Ca2Zn2Br (space group P6_3/mmc) by r²SCAN+rVV10 -> density 3.81 g/cm³, energy above competing phases 12 meV/atom, cohesive energy 2.72 eV/atom, states at Fermi level 0.41 per eV per atom
Na3Cu4S4 (space group P2/m) by r²SCAN+rVV10 -> width of the clear window above the lowest plasmon 0.00 eV, width of the hyperbolic range of photon energy 1.23 eV, chroma C* 5, lightness L* 49, redness a* -2, yellowness b* -4